Calculated properties

HgZnSe2 [P3m1], at 1.5 GPa by r2SCAN meta-GGA → dilatation ΔV/V -2.524 %
Mo1 S8 V1 W2 [P3m1], under 1 GPa by PBE+D3(BJ) → dilatation ΔV/V -1.828 %
MoSi7C8 [R3m], at 2 GPa by DFT (PBE) → dilatation ΔV/V -0.920 %
Al4 C4 Zr1 [P-3m1], under 16 GPa by r2SCAN meta-GGA → dilatation ΔV/V -7.221 %
Ba2 Cu1 S3 [P-6], under 3 GPa by DFT (PBE) → dilatation ΔV/V -8.445 %
wurtzite zinc telluride, under 4 GPa by DFT (PBEsol) → dilatation ΔV/V -6.426 %
ordered Ge0.25Si0.75 [P3m1], under 1 GPa by DFT (PBEsol) → dilatation ΔV/V -1.099 %
GaInAl2N4 [P4/mmm], at 2 GPa by DFT (PBEsol) → dilatation ΔV/V -0.883 %
O6 Pb1 Sr2 Ti1 [P4/mmm], under 6 GPa by DFT (PBE) → dilatation ΔV/V -3.993 %
ordered W0.375Mo0.625N [P-3m1], under 3 GPa by r2SCAN meta-GGA → dilatation ΔV/V -0.781 %
Bi2 Na2 O3 S1 [Imm2], under 4 GPa by DFT (PBE) → dilatation ΔV/V -8.230 %
C4 Ge1 Pb5 [P3m1], under 3 GPa by r2SCAN meta-GGA → dilatation ΔV/V -3.643 %
LiScF4 [R-3m], at 7.5 GPa by DFT (PBE) → dilatation ΔV/V -9.359 %
C1 N2 Nb1 W2 [P3m1], under 8 GPa by r2SCAN meta-GGA → dilatation ΔV/V -2.979 %
Pb1 Ta1 Te3 [P6_3/mmc], under 2 GPa by DFT (PBEsol) → dilatation ΔV/V -3.486 %
ordered CuS0.5Se0.5 [P-6m2], under 6 GPa by DFT (PBE) → dilatation ΔV/V -6.918 %
B2 Ga1 N2 P1 [P3m1], under 8 GPa by DFT (PBEsol) → dilatation ΔV/V -3.517 %
Nb2 P3 Ta1 [I4/mmm], under 12 GPa by DFT (PBEsol) → dilatation ΔV/V -5.643 %
caesium silver antimony iodide (Cs2AgSbI6) [P4/mmm], under 4 GPa by DFT (PBE) → dilatation ΔV/V -15.57 %
Au2 I1 O3 [R-3m], under 12 GPa by DFT (PBEsol) → dilatation ΔV/V -12.91 %
Ag2 Ni3 O8 Sb1 [R-3m], under 12 GPa by DFT (PBEsol) → dilatation ΔV/V -6.540 %
SrCdF4 [R-3m], at 12 GPa by DFT (PBEsol) → dilatation ΔV/V -9.902 %
Ba1 Cr1 Sb2 [I4/mmm], under 4.5 GPa by DFT (PBEsol) → dilatation ΔV/V -8.053 %
D023 ZrAl3 [I4/mmm], at 10 GPa by r2SCAN meta-GGA → dilatation ΔV/V -7.465 %